First-principles data

1. a 3-atom Ru cluster on bare monoclinic WO3(001), unreacted with the surface: GGA-PBEsol (remark: the same calculation in r2SCAN+rVV10 missed its lab check; an atom lies within the surface) E(heaped or upright) − E(flat-lying) 0.78 eV
2. amorphous InGaZnO_x (In/Ga/Zn molar ratio 2/1/2), Zn atom (bonded to 3 O; to 4 O without the defect; 2.49 Å from the defect) at an O vacancy with one H 2.2 Å away (charge -1; as H on metal; the missing O was bonded to 1 In and 3 Zn; the metals nearest to the vacant site are Zn at 1.5 Å, In at 1.9 Å, Zn at 2.4 Å, Zn at 2.5 Å and Zn at 3.7 Å): HSE06 on r2SCAN geometries (remark: such values missed their lab check; a learned potential made the glass; metals trap two of the electrons, and in HSE06 such forms are almost never as stable as charge +1) electric quadrupole interaction constant C_Q(⁶⁷Zn) 46.9 MHz
3. pristine ($\bar{1}$11) facet of m-HfO$_2$, surface O atom (bonded to 3 Hf, and to Zr of the adsorbate; 0.9 Å below the adsorbate-free surface's top heavy atom) beside the adsorbed product of the step ZrCl4 → ZrCl3* + Cl*, 0.76 nm⁻² coverage: HSE06 ΔSCF on r2SCAN+rVV10 geometries (remark: its lab check passed, but had no case like this; the product may have lower forms) O 1s BE (vs. E$_{vac}$ of the adsorbate-free surface, one-point calibration to experiment) 535.81 eV, O 1s relative binding energy (substrate line set to zero) 0.33 eV
4. GaAlAs$_2$ (space group P-4m2) in which Si replaces 6.25% of the Al atoms (6.8×10²⁰ cm⁻³), ordered-alloy model, periodic arrangement of neutral dopant atoms, cell size and shape as in the undoped r2SCAN bulk: r²SCAN (remark: the same calculation in HSE06 missed its lab check) spin-orbit correction to the optical effective mass m*$_{opt}$ in a rigid-band model of the pristine host at equal electron density 0.0 %
5. β-Ga$_2$O$_3$, Be$_{Ga}$–Si$_{Ga}$ center, charge 0, on the Ga site with 4 O at 1.84 to 1.87 Å, atom: Si with 4 O at 1.64 to 1.67 Å, part of the defect: HSE06 ΔSCF on r2SCAN geometries (remark: such values missed their lab check; the frozen core may make Si's shifts 10 to 20% too large) Si 2p core-level binding energy shift relative to substitutional Si on the Ga site in charge state +1 -0.42 eV
6. anatase (TiO$_2$), Al$_{Ti}$–H$_{i}$ center, charge +1, spin 1/2, about Cs symmetry, nucleus: O with 1 Al at 1.92 Å and 2 Ti at 2.08 to 2.35 Å, with the most spin: HSE (remark: a lower, rearranged state exists) ¹⁷O principal hyperfine coupling constant (smallest in magnitude) 76.8 MHz, ¹⁷O A-tensor eigenvalue of intermediate magnitude 78.5 MHz, ¹⁷O HFC principal value A$_{ii}$ (greatest in magnitude) -312 MHz, A$_{iso}$^core(¹⁷O) 111 MHz
7. m-ZrO$_2$, C$_{O}$–Hf$_{Zr}$ center, charge +1, spin 1/2, on the O site with 3 Zr at a mean 2.09 Å, about C1 symmetry, nucleus: Hf with 6 O at 2.08 to 2.27 Å and 1 C at 2.22 Å, part of the defect, 2.22 Å from the atom with the most spin: r2SCAN on HSE06 geometries spin density integrated over the atom's Voronoi cell 0.014 electrons
8. gas-phase ion-pair formation e⁻ + Co(CO)2(NO)(thf) → Co(CO)(NO)(thf)⁻ (as loosely held pieces) + CO⁺ + e⁻, thf: tetrahydrofuran: r2SCAN-D4//ωB97X-D3(BJ) (remark: not checked against measurements) thermodynamic threshold energy at 0 K 14.72 eV
9. bare β-Si3N4(10-10), surface N atom (bonded to 3 Si; 2.0 Å below the adsorbate-free surface's top heavy atom; one of 2 alike) beside intact adsorbed BCl3, coverage 0.76 per nm²: r2SCAN+rVV10 (remark: at best metastable, as a reacted form is lower; a bond of the surface opens) minimum bond distance r$_{min}$(N–Si) 1.75 Å, maximum bond distance r$_{max}$(N–Si) 1.77 Å
10. NiAl(100) slab with one Sc atom substituted at the Ni site 4.3 Å below its Al-terminated surface: rev-vdW-DF2 (remark: this method missed its lab check on pure metals; the clean slab may be magnetic) E$_f$(Sc_Ni) vs. solid Sc and FM bulk Ni 2.08 eV
11. amorphous Ga-Zn-O with Ga:Zn = 2:1, Zn atom (neighbours O at 1.97, 2.00 and 2.02 Å; H at 1.69 Å; nearest metal Zn at 2.91 Å; 1.69 Å from the defect) at an O vacancy holding one H (charge -1; as H on metal; the missing O was bonded to 2 Ga and 2 Zn; nearest metals Ga at 1.8 Å, Zn at 2.1 Å, Zn at 2.1 Å, Ga at 2.4 Å and Ga at 3.3 Å): HSE06 ΔSCF on r2SCAN geometries (remark: not checked against measurements; a learned potential made the glass; metals trap two of the electrons; includes a lasting rearrangement of the glass; without the cell's charged background, about 0.2 eV higher per unit of positive charge) Zn 2p binding energy relative to the average for zinc in the defect-free film 0.47 eV
12. one Zr atom in Ru(10$\bar{1}$0) (substitutional site, top surface layer): BEEF-vdW on rescaled rev-vdW-DF2 geometries (remark: the same calculation in rev-vdW-DF2 missed its lab check on pure metals) ΔE$_{sub}$ (Zr from Zr(s), Ru to Ru(s)) -1.70 eV, E$_{segr}$ from a like site at 4.6 Å depth to this site (negative if exothermic) -1.21 eV
13. one Rh adatom at the triangular-microfaceted B step of the Ag(111) surface: GGA-PBEsol (remark: the same calculation in r2SCAN+rVV10 missed its lab check on metal adatoms; the adatom is metastable, as it's lower once it enters or rearranges the surface) E$_{ads}$ at the step foot (vs. free atom, negative = bound) -4.527 eV
14. InP(110) surface, no adsorbates or surface termination groups, reaction H2S → SH* + H* (dissociative adsorption), surface cell area 1.47 nm²: transition-state theory on rev-vdW-DF2//r2SCAN+rVV10 (remark: r2SCAN+rVV10 missed its lab check on barriers) log10 of the rate coefficient in s⁻¹ for crossing the barrier out of the adsorbed state at 300 °C 6.2, log10 of the rate coefficient in s⁻¹ for crossing the barrier out of the adsorbed state at 400 °C 7.2
15. H-terminated Si(100)-(2×1) (one H per dimer atom), etch step (*Si)2(*SiH)SiI + I2(g) → (*Si)(*SiH)SiI2 + *SiI (I2 breaking the Si-Si back bond), 1.18 nm² supercell: HSE06-D3(BJ)//r2SCAN+rVV10 with a ωB97M-V cluster correction (remark: r2SCAN+rVV10 missed its lab check on barriers; a lower path may exist) activation energy from the adsorbed state 1.68 eV, energy of the transition state with respect to the infinitely separated reactants 1.23 eV, backward activation energy E$_a$,b 0.95 eV, overall activation barrier ΔE‡ (largest uphill difference between any state and a subsequent one) 1.68 eV
16. AlAs (F-43m) with O on 6.25% of the As sites (1.4×10²¹ cm⁻³), periodic array of neutral dopants, at the undoped r2SCAN lattice, site symmetry 3m, no spin-orbit coupling: TASK on r2SCAN geometries (remark: not checked against measurements) calculated ⟨E⟩ − E$_v$ of the majority-spin impurity band in the bandgap 1.18 eV, calculated energy of the in-gap impurity band bottom in the majority-spin channel with respect to the valence band edge 0.88 eV, calculated upper edge of the majority-spin impurity band in the gap, measured from the valence band maximum 1.24 eV, fractional occupancy f of the majority-spin impurity band within the gap 100 %, O character of the majority-spin in-gap impurity band 13 %, fraction of the majority-spin in-gap impurity band localized on the nearest neighbors of O 36 %
17. bare Ge(100), with buckled dimers (p(2×2)), C atom (in C4H10AlO; bonded to 3 H and Al) of the adsorbed product of the step AlMe2(OiPr) → AlMe(OiPr)* + Me*, coverage 0.78 per nm²: r2SCAN ΔSCF on r2SCAN+rVV10 geometries (remark: its lab check passed, but had no case like this; the product may have lower forms) C 1s BE (vs. E$_{vac}$ of the adsorbate-free surface, one-point calibration to experiment) 288.59 eV
18. Ru(CH$_3$CH(CH$_2$)CH$_3$)Cl(CO)$_3$ adsorbed on RuAl(110) terminated by both Al and Ru atoms: rev-vdW-DF2 (remark: a ligand is bound by another atom than usual) shortest adsorbate-to-substrate Ru–Al bond distance 2.58 Å, shortest adsorbate-surface Ru-Ru bond length 2.69 Å, shortest adsorbate-to-substrate C–Ru bond distance 1.99 Å, shortest adsorbate-to-substrate C–Al bond distance 2.32 Å, shortest adsorbate-to-substrate O–Ru bond distance 2.22 Å, shortest adsorbate-to-substrate Cl–Ru bond distance 2.50 Å
19. near-interface V_N in a SiO$_2$/Si$_3$N$_4$ stack, interface 1, depth 1.1 Å into a-SiO$_2$, 3 silicon neighbors: HSE (remark: one site in one model; the defect moves or rebonds away from this site; its rebonding leaves an atom further out short of a bond; this method missed its lab check) isotropic part of the 29Si hyperfine tensor at the atom with the largest spin, charge state 0 -833.7 MHz
20. MgZn$_7$Se$_8$ (F$\bar{4}$3m, no. 216), C$_{Mg}$, alloy with an ordered atomic arrangement: r2SCAN with HSE06 band edges (remark: the host's gap may be too narrow) (+1/+2) level relative to the valence band maximum 0.86 eV, (+1/+2) level's depth below the conduction band minimum 1.64 eV, (0/+1) level relative to the valence band maximum 1.37 eV, (0/+1) level's depth below the conduction band minimum 1.13 eV
21. YAG (Y$_3$Al$_5$O$_{12}$), Be$_{Al}$, 24d site, 4-fold O coordination, mean distance 1.77 Å: r2SCAN with HSE06 band edges + a polaron self-interaction correction (remark: this method missed its lab check on levels) 0–0 transition energy for electron capture starting from charge state 0 4.60 eV, d$_{FC}$ (electron capture, initial charge state 0) 1.36 eV, mean energy of the phonons coupled to electron capture by a center of charge 0 67 meV, Huang–Rhys factor S (lower bound, electron capture, q = 0) 20.4, classical barrier for nonradiative electron capture in the 0 charge state 1.93 eV, luminescence band width at 300 K for capture of an electron by the defect with charge 0 0.76 eV
22. RhSi (Pnma, no. 62), self-supporting film (orientation (001), thickness 1.28 nm), 16-atomic-layer slab, both surfaces Si-terminated, unrelaxed spacing of 0.93 Å to the subsurface Rh layer, T = 300 K, transport along [100]: PBEsol + non-self-consistent spin-orbit coupling on rescaled r2SCAN geometries (remark: not checked against measurements) ballistic conductance per width G/W at -0.2 eV relative to the Fermi level 2.76 G₀/nm, ballistic conductance per width G/W at -0.1 eV relative to the Fermi level 2.57 G₀/nm, ballistic conductance per width G/W at +0.1 eV relative to the Fermi level 3.30 G₀/nm, ballistic conductance per width G/W at +0.2 eV relative to the Fermi level 3.63 G₀/nm
23. wurtzite AlN with Fe on 8.33% of the cation sites, stress-free, one quasi-random Al44Fe4N48 cell, single domain: r2SCAN+rVV10 (remark: this method missed its lab check) piezoelectric coefficient d$_{33}$ 5.2 pm/V, piezoelectric coefficient d$_{31}$ -2.2 pm/V, piezoelectric coefficient d$_{15}$ -2.5 pm/V, d33,f piezo coefficient of a clamped thin film (c-axis direction) 3.90 pm/V
24. reaction 3 HfI4(g) + 9/2 N2H4(g) → Hf3N4(s) + 3/2 N2(g) + 2 NH3(g) + 12 HI(g): RPBE//rev-vdW-DF2 (remark: this method missed its lab check, putting depositions too far uphill) E$_{elec}$(products) − E$_{elec}$(reactants) 2.33 eV, free energy change of the reaction at 200 °C, 1 bar of each gas -4.14 eV, free energy change of the reaction at 300 °C, 1 bar of each gas -5.09 eV, free energy change of the reaction at 400 °C, 1 bar of each gas -6.07 eV
25. amorphous SiO$_2$ surface with 4.1 OH groups per nm², band of the symmetric Si-Cl stretch of Cl bonded to Si (one mode per cell) at the reacting site before the step O-H* + O-SiCl3* → (O)2SiCl2* + HCl (earlier: SiCl4 binds at O-H and loses Cl as HCl), 1.5 nm² supercell: rev-vdW-DF2 (remark: one small patch, and a learned potential made the glass) mean bond length ⟨r⟩ of the stretching bonds 2.036 Å
26. reaction Hf(CH3)2Cp2* → Hf(CH3)2(Cp)* + (Cp)* on Si-terminated HfSi(210) (axes b < c < a): optB88-vdW//rev-vdW-DF2 (remark: this method puts whole depositions too far uphill) reaction energy at infinite separation of the adsorbed species -1.10 eV
27. Cl interstitial in amorphous In-Zn-O (In:Zn = 2:1), E$_F$ at the CBM, referenced to ½Cl$_2$: HISS (remark: a learned potential made the glass; not checked against measurements) site-to-site standard deviation of the formation energy in charge state -1 0.28 eV
28. 4H-SiC (P63mc), Mg on Si's site next to interstitial O, 4H polytype, charge +1, spin 1/2, on the quasi-cubic site of Si, about C1 symmetry, nucleus: Mg with 1 O at 1.99 Å and 4 C at 2.02 to 2.46 Å, part of the defect, 2.1 Å from the atom with the most spin: r2SCAN on HSE06 geometries ²⁵Mg nuclear quadrupole coupling constant -17.2 MHz, spin density integrated over the atom's Voronoi cell 0.057 electrons
29. unsupported 5-cation-layer Hf$_{0.5}$Zr$_{0.5}$O$_2$ (211) slab cleaved from the antipolar Pbca phase, 3 HF adsorbed on each side of the slab per 90 Å² cell, Hf and Zr on alternating planes, indexed to a 10.0 × 5.2 × 5.1 Å bulk cell: r2SCAN+rVV10 (remark: not checked against measurements; sensitive to the arrangement of H) magnitude of the vacuum-level step across the film 0.69 eV, shift in bulk-based ionization potential from the bare-slab value (averaged over both surfaces) 0.09 eV
30. bare TiN(100), N atom (bonded to 2 C and Sn, and to Ti of the surface) of intact adsorbed Sn(NMe2)4, coverage 0.86 per nm²: r2SCAN+rVV10 (remark: at best metastable, as a reacted form is lower) r(N-C) 1.48 Å, r(N-Sn) 2.12 Å, bond length between adsorbate N and surface Ti 2.53 Å, height above the topmost non-hydrogen atom of the adsorbate-free surface 2.4 Å
31. amorphous InGaZnO_x (In/Ga/Zn molar ratio 2/3/1), Ga atom (bonded to 4 O at 1.81 to 1.87 Å) (the highest in coupling of 3 such), pristine structure from quench run 7: HSE06 on r2SCAN geometries (remark: such values missed their lab check; a learned potential made the glass) NQCC C_Q for Ga-71 15.3 MHz
32. MgZnSe2 (P-4m2), Sb on Mg's site, an ordered alloy: r2SCAN+rVV10 with HSE06 band edges zero-phonon energy for hole capture at a centre of charge 0 2.08 eV, E$_{rel}$ (h⁺ capture at q = 0) 0.76 eV, ⟨ħω⟩ (h⁺ capture, initial q = 0) 15 meV, Huang–Rhys factor S (lower bound, hole capture, q = 0) 52.1, classical barrier ΔE$_b$ for non-radiative hole capture in the 0 charge state 0.57 eV, 300 K emission peak width (FWHM) for capture of a VBM hole by the 0 charge state 0.47 eV